Calculated properties

With r2SCAN+rVV10, we obtain for BiCe2Tl3S6 (C2/m) a ΔE_f of -1.3 eV/atom.

Calculations on AuIrY2 (P4/mmm) with r²SCAN yield a reflectivity for light of wavelength 450 nm of 34 %, a reflectivity for light of wavelength 550 nm of 38 %, a reflectivity for light of wavelength 633 nm of 48 % and a reflectivity for light of wavelength 650 nm of 52 %.

With r²SCAN, we obtain for TaV2Mo2 (R-3m) a CIELAB lightness of 82, a CIELAB red-green coordinate a* of 0.00, a b* (CIELAB color) of 3 and a CIELAB chroma of 4.

Calculations on Rh4FeHfMg2 (P4/mmm) with r2SCAN + SOC yield a MAE/V of -0.45 MJ/m³, a magnetic anisotropy energy (MAE) of -0.33 meV per magnetic atom and a spin-only saturation magnetization μ₀M_s of 0.43 T.

With r2SCAN+U, we obtain for Ba4Mn3CmO12 (C2/m) a hole mass along the b-axis of 1.8 m₀, an effective mass of holes at 11° to the c-axis of 8.8 m₀ and a m* of holes at 11° from the normal to (100) of 32 m₀.

Calculations on Zr3RuRh2 (P4/mmm) with r²SCAN yield an interband contribution to ε_2 at 3 eV of 14 and an interband contribution to ε_2 at 5 eV of 13.

With r²SCAN, we obtain for Ir2ZrHfSr (I-4m2) a ΔE_f of -0.8 eV/atom.

With r²SCAN, we obtain for GaInNi2 (P4/mmm) a dip position in the reflection spectrum of 710 nm and a reflectance at the dip minimum of 45 %.

With r²SCAN, we obtain for AlLi4KO4 (P2_1/c) a first-order pressure coefficient of the electronic gap of 119 meV/GPa, a calculated dE_g/d ln V of -7.82 eV, a calculated derivative of the smallest direct gap with respect to ln V of -7.82 eV and a bulk modulus (K) of 65.6 GPa.

With r2SCAN+U, we obtain for FeBrO2 (P2/c) a first-neighbor distance r(Br–O) of 2.07 angstrom and a first-neighbor distance r(Fe–O) of 2.08 angstrom.

With r2SCAN+U+rVV10, we obtain for Rb3VBr6 (P21/c) an energy above hull (E_hull) of 29 meV/atom and a ρ of 3.73 g/cc.

Calculations on UPO4Cl (Cmcm) with r2SCAN+U yield a ρ of 5.62 g/cc.

Calculations on HfNa2Se3 (C2/m) with HSE06 yield a calculated lowest direct bandgap of 2.60 eV, a calculated energy gap including spin-orbit interaction of 2.27 eV and a calculated smallest same-k valence-to-conduction gap with SOC of 2.55 eV.

Calculations on Rb3SbSe4 (Pnma) with r2SCAN + SOC yield a magnitude of the valence-band spin splitting of 0.00 meV, a valence-band linear Rashba/Dresselhaus spin-splitting coefficient of 0.00 eV Å, a conduction-band spin splitting of 0.00 meV and a conduction-band spin-splitting constant α of 0.00 eV Å.

Calculations on FeWP8 (P-31c) with r²SCAN yield a first-neighbor distance r(Fe–P) of 2.23 angstrom, a shortest P–P distance of 2.24 angstrom and a first-neighbor distance r(W–P) of 2.49 angstrom.

With HSE06, we obtain for ZnAgCsCl5 (C2/c) a calculated bandgap of 1.4 eV.

With r²SCAN, we obtain for ZrHfP (Pnma) a shear modulus G of 76.0 GPa, a Young's modulus of elasticity of 192 GPa, a negative ratio of transverse to axial strain of 0.26, a ρ of 9.03 g/cc, a bulk modulus (K) of 131 GPa and a universal elastic anisotropy (A_U) of 1.1.

Calculations on Ag2RhLa (I4/mmm) with r²SCAN yield a reflectivity for light of wavelength 450 nm of 50 %, a reflectivity for light of wavelength 550 nm of 50 %, a reflectivity for light of wavelength 633 nm of 46 % and a reflectivity for light of wavelength 650 nm of 46 %.

Calculations on SnMg5Sc6 (Cmmm) with r²SCAN yield a mean Bader effective charge Q_B of Sc of 1.00 e, a mean Bader effective charge Q_B of Mg of -0.61 e and a mean Bader effective charge Q_B of Sn of -2.71 e.

Calculations on SrRuB2O6 (R-3) with r²SCAN yield a mean Bader effective charge Q_B of Sr of 1.70 e, a mean Bader effective charge Q_B of Ru of 1.99 e, a mean Bader effective charge Q_B of B of 2.41 e and a mean Bader effective charge Q_B of O of -1.42 e.

Calculations on BiCe2Tl3Se6 (C2/m) with r2SCAN+rVV10 yield a mean Bader effective charge Q_B of Tl of 0.56 e, a mean Bader effective charge Q_B of Ce of 1.79 e, a mean Bader effective charge Q_B of Bi of 1.16 e and a mean Bader effective charge Q_B of Se of -1.07 e.

With r²SCAN, we obtain for Sn3Au2Sr2 (Cmcm) a maximum ρλ over the transport axes of 43.8 ×10⁻¹⁶ Ω m².

Calculations on ZrPu3Rb2O12 (Cm) with r²SCAN yield an effective mass of holes at 2° to the c-axis of 3.6 m₀, a m* of holes at 2° from the normal to (100) of 19 m₀ and a hole mass along the b-axis of 29 m₀.

With r²SCAN, we obtain for Cu8Mg3Sc (P3m1) a maximum ρλ over the transport axes of 19.9 ×10⁻¹⁶ Ω m².

With r²SCAN, we obtain for alpha-MoZnO4 an electron band mass of 5.30 m₀.

Calculations on SrPtCuAs2 (P4/nmm) with r²SCAN yield a bulk modulus B_0 of 95 GPa.

Calculations on CeSbTe (P4/nmm) with r2SCAN+rVV10 yield a ΔE_f of -1.4 eV/atom.

Calculations on Ni5YbSi3 (Pnma) with r²SCAN yield a mean Bader effective charge Q_B of Yb of 1.48 e, a mean Bader effective charge Q_B of Ni of -0.40 e and a mean Bader effective charge Q_B of Si of 0.17 e.

Calculations on LiAcNH (P4/nmm) with r²SCAN yield a magnitude of e²qQ/h at the H site of 0.0062 MHz and a frequency of the uppermost H NQR line of 0.0046 MHz.

With r2SCAN+rVV10, we obtain for PuNa2Br5 (Cmcm) a cell volume per atom of 35 Å³ per atom.

With r2SCAN+rVV10, we obtain for PbEu3N (Pm-3m) a mean Bader basin volume V_Bader of Eu of 20.9 Å^3, a mean Bader basin volume V_Bader of Pb of 47.4 Å^3 and a mean Bader basin volume V_Bader of N of 15.9 Å^3.

Calculations on AmEuO4 (R-3m) with r²SCAN yield a magnetic moment on the europium atom of 5.98 Bohr magnetons and a magnetic moment on the americium atom of 4.22 Bohr magnetons.